Calculated properties

M06-2X predicts that tetragonal RbIF in I4/mmm has a computed smallest direct gap of 5.305 eV. r2SCAN meta-GGA gives cubic BaPdZn3 in Pm-3m (at 4 GPa) a density of states within about 0.2 eV of the Fermi level of 0.450 states/eV per atom. r2SCAN meta-GGA predicts that CaV2O6 in C2/m (-1.5% uniaxial strain along [010]) has an energy relative to the unstrained cell of 1.616 meV/atom and a uniaxial stress, positive in tension of -2.349 GPa. vdW-DF predicts that Na2ScRuO6 in P4/mmm (P4/mmm order with 33% unlike pairs) (remark: doubtful: it includes the strain energy of another functional's geometry) has an energy relative to the Fm-3m order of 129.5 meV/atom. r2SCAN meta-GGA gives Hf3MnPd12 in P4/mmm a volume of 15.6 Å³/atom. HSE06 hybrid DFT predicts that monoclinic Mg2SnZnO4 in P2/m (at 4 GPa) has a computed band gap of 1.10 eV. AM05 gives Li3PtPd8 in R-3m a density of states within about 0.4 eV of the Fermi level of 0.724 states/eV per atom. r2SCAN meta-GGA predicts that tetragonal BaCu2Ga2 in P4/nmm has a computed band gap of 0.00 eV. r2SCAN meta-GGA gives monoclinic BiSbSi2O7 in C2 a lattice constant a of 7.002 Å, a lattice constant b of 9.259 Å, a lattice constant c of 4.654 Å, a density of 5.567 g/cm³, a mean distance to the nearest neighbour of 1.731 Å and a β of the conventional cell of 99.51 °. DFT-LDA predicts that tetragonal Mg5NiIn in P4/mmm has a density of states within about 0.2 eV of the Fermi level of 0.399 states/eV per atom. EV93 gives monoclinic CoBr3 in C2/m a computed smallest direct gap of 1.056 eV. DFT (PBEsol) predicts that B19 VPt in Pmma (+2.4% uniaxial strain along [100]) (remark: doubtful: the average over energy may be far from the value at the Fermi level itself, and can even change the other way) has a density of states within about 0.2 eV of the Fermi level of 0.999 states/eV per atom.